First-principles data

At the optB88-vdW//rev-vdW-DF2 level, the reaction Rh(cod)(Cp)* → Rh(Cp)* + cod* on Rh(100) (cod: 1,5-cyclooctadiene) (remark: the same calculation in rev-vdW-DF2 missed its lab check; a much lower path may exist; DFT didn't follow the whole path) shows an activation barrier from the adsorbed reactant of 2.08 eV and an energy of the transition state relative to the gas-phase reactant of 0.12 eV.

According to r2SCAN+rVV10//rev-vdW-DF2, the reaction MoH2Cp2* → MoH2(Cp)* + (Cp)* on Si-terminated tetragonal MoSi2(112) precovered with 19.4 Mo per nm² (1.65 nm² cell) (remark: the same calculation in rev-vdW-DF2 missed its lab check on clean surfaces' barriers; an adsorbate's ring lies on the surface, and has nearly left its metal; an adsorbed state may be short-lived; the surface itself rearranges; DFT didn't follow the whole path) has an activation barrier from the adsorbed reactant of 0.55 eV.

According to r2SCAN+rVV10//rev-vdW-DF2, the dissociation of SiHCl₃* into SiCl₃* and H* on the Si-terminated NiSi₂(111) surface precovered with 15.6 Si atoms/nm² (1.15 nm² surface supercell) (remark: the same calculation in rev-vdW-DF2 missed its lab check on clean surfaces' barriers) has an activation barrier from the adsorbed reactant of 0.78 eV, an energy of the transition state relative to the gas-phase reactant of 0.42 eV and an energy of the transition state less that on the clean surface, both relative to the gas of 0.22 eV.

According to optB88-vdW//rev-vdW-DF2, Ni(111): BH₂OC(CH₃)(CHC(CH₃)(O))* -> BHOC(CH₃)(CHC(CH₃)(O))* + H* (remark: the same calculation in rev-vdW-DF2 missed its lab check; a lower, chelated state may have been missed) has an activation barrier from the adsorbed reactant of 0.07 eV.

At the RPBE//rev-vdW-DF2 level, the reaction CH3NH2* → CH3* + NH2* on Sc/Si-terminated ScSi(010) (axes c < a < b) shows an activation barrier from the adsorbed reactant of 1.50 eV and an energy of the transition state relative to the gas-phase reactant of 0.84 eV.

According to optB88-vdW//rev-vdW-DF2, the elementary step SiCl(CH₃)₃* + * → SiCl(CH₃)₂* + CH₃* on Cu(111) (remark: the same calculation in rev-vdW-DF2 missed its lab check; a lower path, on which other bonds change too, may exist; only an estimate, as no saddle converged) has an activation barrier from the adsorbed reactant of 1.56 eV and an energy of the transition state relative to the gas-phase reactant of 1.00 eV.

At the rev-vdW-DF2 level, nitrogen loss from adsorbed HfNI₃ (HfNI₃* → HfI₃* + N*) on the Hf/N-terminated HfN(100) slab (remark: this method missed its lab check; further bonds break past the saddle) shows an activation barrier from the adsorbed reactant of 3.33 eV.

At the RPBE//rev-vdW-DF2 level, the reaction NbF5* → NbF4* + F* on Si-terminated NbSi2(10-12) precovered with 3.3 N(CH3)2 per nm² (1.53 nm² cell) (remark: the surface itself rearranges; an adsorbed state may be short-lived; the search may have missed a lower arrangement of the layer; the reactant is unbound in this method, so this means little; the top lies below the separated reactants or products) shows an activation barrier from the adsorbed reactant of -0.02 eV.

At the RPBE//rev-vdW-DF2 level, dissociation of adsorbed CH₃CCH into CH₃CC* and H* on Al-terminated ZrAl₃(110) (D0₂₃ structure) shows an activation barrier from the adsorbed reactant of 1.73 eV and an energy of the transition state relative to the gas-phase reactant of 0.24 eV.

According to optB88-vdW//rev-vdW-DF2, the reaction Al(N(CH3)2)2(Cp)* → Al(N(CH3)2)2* + (Cp)* on Al/Cu-terminated η2-CuAl(001) (axes b < c < a) (remark: the same calculation in rev-vdW-DF2 missed its lab check; an adsorbate's ring lies on the surface, and has nearly left its metal; the barrier may be too low, as DFT didn't follow the whole path) has an activation barrier from the adsorbed reactant of 0.85 eV.

According to r2SCAN+rVV10//rev-vdW-DF2, the elementary step CH₃NH* + * → CH₃* + NH* on Pt(111) (remark: the same calculation in rev-vdW-DF2 missed its lab check) has an activation barrier from the adsorbed reactant of 1.78 eV.

At the optB88-vdW//rev-vdW-DF2 level, Cp(ads) → cyclo[CCHCHCHCH](ads) + H(ads) on the Al-terminated (101̄1) surface of Ni₂Al₃ (remark: the same calculation in rev-vdW-DF2 missed its lab check; a much lower path may exist) shows an activation barrier from the adsorbed reactant of 1.61 eV.

According to optB88-vdW//rev-vdW-DF2, the reaction Ru(CH3)Cp(CO)2* → Ru(cyclo[CCHCHCHCH])(CH3)(CO)2* + H* on Ru(0001) precovered with 1.9 (Cp) per nm² (1.59 nm² surface supercell) (remark: the same calculation in rev-vdW-DF2 missed its lab check on clean surfaces' barriers) has an activation barrier from the adsorbed reactant of 0.44 eV and an energy of the transition state relative to the gas-phase reactant of -2.30 eV.

At the rev-vdW-DF2 level, CH₃OH* → CH₃O* + H* on Cp-precovered Ir(111) (1.9 Cp/nm²) (1.61 nm² surface supercell) (remark: this method missed its lab check on clean surfaces' barriers; the layer has a lower arrangement that the search missed) shows an activation barrier from the adsorbed reactant of 0.61 eV and a reverse activation barrier from the separately adsorbed products of 0.67 eV.

According to RPBE//rev-vdW-DF2, the reaction N2* → 2 N* on Si-terminated Mo5Si3(110) has an activation barrier from the adsorbed reactant of 1.66 eV and an energy of the transition state relative to the gas-phase reactant of 1.62 eV.

At the optB88-vdW//rev-vdW-DF2 level, breakdown of CH₃CH already adsorbed on Al/Ru-terminated RuAl(110) into CH₃* and CH* (remark: the same calculation in rev-vdW-DF2 missed its lab check) shows an activation barrier from the adsorbed reactant of 0.96 eV.

At the r2SCAN+rVV10//rev-vdW-DF2 level, the reaction SiCl* → Cl* + Si* on Ni-terminated δ-Ni2Si(100) (axes b < a < c) precovered with 3.8 SiCl per nm² (1.05 nm² surface supercell) (remark: the same calculation in rev-vdW-DF2 missed its lab check on clean surfaces' barriers) shows an activation barrier from the adsorbed reactant of 0.77 eV and a reverse activation barrier from the separately adsorbed products of 0.55 eV.

At the RPBE//rev-vdW-DF2 level, the reaction SiCl4* → SiCl3* + Cl* on Si-terminated TaSi2(10-12) precovered with 6.5 CH3 per nm² (1.53 nm² cell) (remark: the surface itself rearranges; the barrier may be too low, as DFT didn't follow the whole path; the reactant is unbound in this method, so this means little) shows an activation barrier from the adsorbed reactant of 1.29 eV.

At the rev-vdW-DF2 level, the reaction Mo(CH2CHCH2)Cp(CO)2* → Mo(CH2CHCH2)(CO)2* + (Cp)* on Mo(321) precovered with 1.8 (Cp) per nm² (1.67 nm² surface supercell) (remark: this method missed its lab check on clean surfaces' barriers; an adsorbate's ring lies on the surface, and has nearly left its metal; it may split as it lands; the barrier may be far too high, as the path may not begin at the reactant's lowest pose; a lower path, on which other bonds change too, may exist; only an estimate, as no saddle converged) shows an activation barrier from the adsorbed reactant of 4.81 eV.

According to r2SCAN+rVV10//rev-vdW-DF2, the reaction CH3CO* → CH3C* + O* on Al-terminated NiAl(100) (remark: the same calculation in rev-vdW-DF2 missed its lab check) has an activation barrier from the adsorbed reactant of 0.37 eV.

According to rev-vdW-DF2, the reaction TiO(CH3CH(CH3)O)3* → Ti(CH3CH(CH3)O)3* + O* on N/Ti-terminated TiN(100) (remark: this method missed its lab check) has an activation barrier from the adsorbed reactant of 2.48 eV.

At the RPBE//rev-vdW-DF2 level, the reaction Cu(CH3N(CH3)CH2C(CH3)O)(dmap)* → Cu(dmap)* + CH3N(CH3)CH2C(CH3)O* on Al/Cu-terminated θ-CuAl2(101) (dmap: 1-dimethylamino-2-propoxide) (remark: a bond is so stretched that an adsorbate may be little more than its pieces) shows an activation barrier from the adsorbed reactant of 0.14 eV.

At the RPBE//rev-vdW-DF2 level, the elementary step Si₃H₈* → SiH₃SiH₂* + SiH₃* on the Si-terminated C54-TiSi₂(111) slab bearing 4.4 CH₃CH(CH₃)O species per nm² (1.36 nm² surface supercell) (remark: the surface itself rearranges; the layer rearranges into a lower form than its reference; an adsorbed state may be short-lived; it may split as it lands; the layer has a lower arrangement that the search missed; the saddle has no imaginary mode on a rigid slab; counts from the reactant's rearranged layer; the top may be too high, as its layer is in a higher form than the reactant's; the search may have missed a lower arrangement of the layer; the reactant is unbound in this method, so this means little) shows an activation barrier from the adsorbed reactant of 3.92 eV.

At the optB88-vdW//rev-vdW-DF2 level, the dissociation of adsorbed Al(CH₃)₃ into adsorbed Al(CH₃)₂ and CH₃ on Al-terminated Al₃Ti(110) with 15.0 preadsorbed F atoms per nm² (1.4 nm² surface supercell) (remark: the same calculation in rev-vdW-DF2 missed its lab check on clean surfaces' barriers; the surface itself rearranges; the layer has a lower arrangement that the search missed; the saddle has no imaginary mode on a rigid slab; may include a further rebuilding of the surface; the saddle is mainly another motion than the bond's breaking) shows an activation barrier from the adsorbed reactant of 0.57 eV.